Computed values

* Si(111), with one CH3 on each top Si atom, recoil ejection of CH3 from the surface, CH3 recoiling as a unit along the outward normal, bound to the surface by 1 C–Si bond, its C initially 0.40 Å below the uppermost atom, 1.15 nm² supercell at 0 K: DFT-r2SCAN initial length of the C–Si bond to the surface 1.90 angstrom, mean C-H bond length within the group (before the kick) 1.09 Å, sum of Bader charges over the group's atoms prior to recoil -0.66 e, Bader charge on the kicked C atom before the kick -0.71 e